Formula & Symmetry & System & Theory & Energy of formation [eV/atom] \\
\hline
monoclinic Ni₂Mn₃F₁₀ & C2/m, no. 12 & - & PBE & -2.05 \\
cadmium thiogallate (CdGa₂S₄) & - & - & r2SCAN & -0.85 \\
orthorhombic Ti₅V₂B₁₂ & Immm, no. 71 & - & r2SCAN & -1.06 \\
LiMo3Se3 & Pcca & - & r2SCAN & -0.73 \\
ZrGeF6 & R3 & - & r2SCAN & -3.25 \\
orthorhombic NbCI & Pmmn, no. 59 & - & r²SCAN+D3 & -0.29 \\
monoclinic CsReCl₄ & C2/c, no. 15 & - & r²SCAN+rVV10 & -1.23 \\
Ti3MoC2Se2 & P63mc & no spin & PBE & -0.80 \\
monoclinic NbMoI₈ & Cc, no. 9 & - & r²SCAN+rVV10 & -0.39 \\
monoclinic (N₂O₄)(Cl₂) & P2₁/c, no. 14 & - & r²SCAN+D4 & -0.18 \\
CsK5As2 & P3m1 & - & r²SCAN+rVV10 & -0.46 \\
monoclinic Na₃LaI₃Br₃ & Cm, no. 8 & - & r²SCAN+rVV10 & -1.74 \\